Calculations on a (150)-oriented surface of Bi2Ba3O [Cmcm] with r2SCAN+rVV10 yield a workfunction of 2.98 eV.
With r²SCAN, we obtain for a (01-18)-oriented surface of AlGa2Ni4Mn [R-3m] a workfunction of 4.75 eV.
With r²SCAN, we obtain for the (231) surface of Cu4Ge [I4/m] a workfunction of 4.81 eV.
With r2SCAN+rVV10, we obtain for a (11-20)-oriented surface of Bi3Au2 [P6_3/mmc] a workfunction of 4.25 eV.